Simulation summary

* Hf7V in P-6m2: DFT (LDA) (remark: doubtful: the average over energy may be far from the value at the Fermi level itself, and can even change the other way) density of states within about 0.2 eV of the Fermi level 1.228 states/eV per atom
* hexagonal Ti5Zr in P-6m2: DFT (r2SCAN) volume 18 Å³/atom
* NbTi3O8 in C2/m: DFT (PBEsol) (remark: doubtful) density of states within about 0.4 eV of the Fermi level 0.350 states/eV per atom
* MnNiF4 in Cmmm, -2% biaxial strain in the (001) plane: DFT (PBEsol) (remark: doubtful) hole mass (harmonic mean over directions) 2.543 m_e